When ReO3-type WO3 (+2% biaxial (110) strain at constant perpendicular cell length) is calculated with DFT (PBEsol), the strain-induced change in total energy is 18.03 meV atom⁻¹ and the mean biaxial stress (tension positive) is 10.43 GPa.
We ran PET-OMAD-S (machine-learned potential) on CoAs2 in Pnnm (-1% uniaxial strain along [100]) and found that its strain-induced change in total energy is 0.718 meV atom⁻¹ and its uniaxial stress (+ tensile, − compressive) is -1.510 GPa.
We ran DFT (PBE) on cubic Cs3Sb in Fm-3m (+1.6% (110) biaxial strain) and found that its strain-induced change in total energy is 1.489 meV atom⁻¹ and its mean biaxial stress (tension positive) is 0.298 GPa.
We ran SevenNet-l3i5+D3(BJ) (machine-learned potential) on cinnabar-type HgSe (-1% (0001) biaxial strain) and found that its strain-induced change in total energy is 0.561 meV atom⁻¹ and its mean biaxial stress (tension positive) is -0.352 GPa.
When mu-Nb6Fe7 in R-3m (-1% biaxial strain in the (0001) plane) is calculated with SevenNet-l3i5 (machine-learned potential), the strain-induced change in total energy is 2.439 meV atom⁻¹ and the mean biaxial stress (tension positive) is -2.804 GPa.
We ran PW91 on NiCoGeSi in P2_1 (-1.5% biaxial (100) strain at constant perpendicular cell length) (remark: doubtful: it includes the strain energy of another functional's geometry) and found that its strain-induced change in total energy is 6.459 meV atom⁻¹.
When Pb2MgSe2Te in Imm2 (-0.75% (010) biaxial strain) is calculated with MACE-MPA-0 (machine-learned potential), the strain-induced change in total energy is 1.196 meV atom⁻¹ and the mean biaxial stress (tension positive) is -0.896 GPa.
When ordered W0.5Mo0.5S1.5Se0.5 in Cm (+6.75% shear, axes [001] and [010]) is calculated with MACE-MPA-0+D3(BJ) (machine-learned potential), the strain-induced change in total energy is 26.71 meV atom⁻¹ and the shearing stress is 6.754 GPa.
We ran DFT (PBE) on Cr3P in I-4 (+1.5% biaxial strain in the (001) plane, other dimensions held) (remark: doubtful) and found that its strain-induced change in total energy is 8.906 meV atom⁻¹ and its mean biaxial stress (tension positive) is 7.809 GPa.
When Mg2SSe in P3m1 (-1% uniaxial strain along [0001]) is calculated with SevenNet-l3i5+D3(BJ) (machine-learned potential), the strain-induced change in total energy is 0.398 meV atom⁻¹ and the uniaxial stress (+ tensile, − compressive) is -0.522 GPa.
When AlInYN3 in P2_1 (+1.2% shear, axes [100] and [010]) is calculated with DFT (PBEsol), the strain-induced change in total energy is 0.428 meV atom⁻¹ and the shearing stress is 0.808 GPa.
When ordered CuIn0.5Al0.5S2 in I-4 (+2% biaxial (001) strain at constant perpendicular cell length) is calculated with DFT (PBE), the strain-induced change in total energy is 7.010 meV atom⁻¹ and the mean biaxial stress (tension positive) is 2.790 GPa.
When anatase TiO2 in I4_1/amd (under uniaxial strain of -1.5% in the [001] direction) is calculated with GFN1-xTB (tight binding), the strain-induced change in total energy is 0.524 meV atom⁻¹ and the uniaxial stress (+ tensile, − compressive) is -1.111 GPa.
We ran MACE-MPA-0 (machine-learned potential) on Fe3MnN in P4/mmm (+2.25% shear, axes [001] and [110]) and found that its strain-induced change in total energy is 1.675 meV atom⁻¹ and its shearing stress is 2.243 GPa.
When Ta2ZrMgO8 in Cm (+2% (001) biaxial strain) is calculated with DFT (PBE), the strain-induced change in total energy is 8.948 meV atom⁻¹ and the mean biaxial stress (tension positive) is 5.616 GPa.
We ran PET-OMAD-S (machine-learned potential) on Nb3TaCN3 in Pmm2 (under uniaxial strain of +1% in the [001] direction) and found that its strain-induced change in total energy is 1.435 meV atom⁻¹ and its uniaxial stress (+ tensile, − compressive) is 4.226 GPa.
When ZrBr3 in P63/mcm (+0.8% biaxial strain in the (11-20) plane) is calculated with PBE+D3(BJ), the strain-induced change in total energy is 0.662 meV atom⁻¹ and the mean biaxial stress (tension positive) is 0.408 GPa.
When GaInO3 in Cm (under uniaxial strain of +1.5% in the [010] direction) is calculated with DFT (PBEsol), the strain-induced change in total energy is 1.340 meV atom⁻¹ and the uniaxial stress (+ tensile, − compressive) is 2.526 GPa.
We ran MACE-MPA-0 (machine-learned potential) on Co2EuSi2 in I4/mmm (-2% (001) biaxial strain) and found that its strain-induced change in total energy is 8.192 meV atom⁻¹ and its mean biaxial stress (tension positive) is -4.149 GPa.
When tetragonal TiBaO3 (-1.2% (110) biaxial strain) is calculated with r2SCAN meta-GGA, the strain-induced change in total energy is 3.354 meV atom⁻¹ and the mean biaxial stress (tension positive) is -3.493 GPa.
When w-BAs (+1% (0001) biaxial strain) is calculated with CHGNet 0.3.0 (machine-learned potential), the strain-induced change in total energy is 1.682 meV atom⁻¹ and the mean biaxial stress (tension positive) is 1.602 GPa.
When B8 BaO (-0.5% (0001) biaxial strain) is calculated with MACE-MPA-0 (machine-learned potential), the strain-induced change in total energy is 0.514 meV atom⁻¹ and the mean biaxial stress (tension positive) is -0.763 GPa.
We ran DFT (PBE) on spinel Ga2MgO4 (-2% (001) biaxial strain) and found that its strain-induced change in total energy is 5.739 meV atom⁻¹ and its mean biaxial stress (tension positive) is -4.203 GPa.
When CoNa2GeO4 in Pmn2_1 (-1% (100) biaxial strain) is calculated with SevenNet-l3i5 (machine-learned potential), the strain-induced change in total energy is 1.108 meV atom⁻¹ and the mean biaxial stress (tension positive) is -1.295 GPa.